{"compound": "hexagonal gallium nitride", "system": "complex of a N vacancy and a Ga vacancy (V_{N}–V_{Ga}), charge +1, spin 1/2, about C1 symmetry, nucleus: Ga with 4 N at 1.92 to 1.95 Å, 1.92 Å from the atom with the most spin", "method": "DD-PBE0 on HSE06 geometries", "remark": "the isotropic part lacks core polarization", "A_iso(⁶⁹Ga) [MHz]": -104, "anisotropic part (A∥ − a_iso)/2 of the ⁶⁹Ga hyperfine interaction [MHz]": 1.18}